Calculated properties

rhombohedral GeSi7 [R3m], uniaxial strain ∥ [0001]: +3%, transverse dimensions constant
functional: PET-OMat-S (machine-learned potential)
elastic strain energy: 9.945 meV atom⁻¹
applied uniaxial stress (σ > 0 for tension): 5.048 GPa

trigonal Sn3SSe5 [P3m1], biaxial ε∥ = +2%, (0001) plane
functional: SevenNet-0+D3(BJ) (machine-learned potential)
elastic strain energy: 5.656 meV atom⁻¹
mean biaxial stress (tension positive): 1.831 GPa

orthorhombic Sr2ZrTiO6 [Pmm2]
functional: DFT (PBEsol)
remark: doubtful
V/N: 13.1 Å³ per atom

Co2NBr [P3m1]
functional: DFT (PBE)
remark: doubtful
density of states within about 0.2 eV of the Fermi energy: 0.943 states/eV per atom
average Fermi velocity: 1.786 10⁵ m/s
spin polarization near the Fermi level: -9.92 %
highest spin magnetic moment among all atomic sites: 1.491 μ_B